| Crystal | Symmetry | Case | Method | Result |
|---|---|---|---|---|
| Eu₃GaO₆ | Cmc2₁ | neutral xenon interstitial (Xeᵢ), 40 atoms per supercell | r2SCAN | net spin magnetization integrated over the cell 72 μ_B; largest local magnetic moment (spin contribution) 5.963 μ_B |
| IrCo8Ni3 | P3m1 | - | PBEsol | formation energy per atom 0.05 eV atom⁻¹ |
| Ca₂Ta₂₅C₂₇ | I4/mmm | intermediate pair configuration | PBEsol | average DOS within approximately ±0.4 eV of the Fermi level 0.297 states/eV per atom |
| La₅Ag₂Zn | I4/mcm | neutral vacant silver site (Va_Ag), 32-atom host supercell, chemical potentials taken from the elemental phases | MACE-MPA-0 (machine-learned potential) | energy of formation 0.85 eV |
| MnNi₃Zn₂ | P3̄m1 | palladium at the nickel position (Pd_Ni) (next to 1 Mn and 7 Zn), substitution level 1/18 | r2SCAN | average DOS within approximately ±0.4 eV of the Fermi level 0.401 states/eV per atom; spin polarization P close to the Fermi level -13.63 %; net spin magnetization integrated over the cell 30.51 μ_B; largest local magnetic moment (spin contribution) 3.707 μ_B |
| MgTi2Pt2CuZn2 | P-4m2 | neutral Cu-on-Ti antisite, 32-atom cell, from the pure elements | PBEsol | energy of formation 1.22 eV |
| thortveitite-type scandium digermanate | - | indium at the germanium position (In_Ge), substitution level 1/6 | HSE06 | energy of substitution 3.97 eV |
| ordered LiAl₀.₂₅Ga₀.₇₅Se₂ | I4̄m2 | - | r2SCAN | formation energy per atom -1.09 eV atom⁻¹ |